DFT-r2SCAN run on Ni2Rh3 (C2/m) finished: mean atomic volume = 12.7 Å^3/atom